Simulation summary

K2NaLa2V3O12 in C2/c
functional: r²SCAN
net moment: 0.0 μB/atom

Al2MoO6 in P42/mnm, tetragonal
functional: PBEsol
net moment: 0.0 μB/atom

Th3N3BrF2 in R-3m, rhombohedral
functional: r²SCAN+rVV10
net moment: 0.0 μB/atom

Rb2Ir3O8 in R-3m, rhombohedral
functional: r²SCAN
remark: the magnetic order is undecided
net moment: 0.0 μB/atom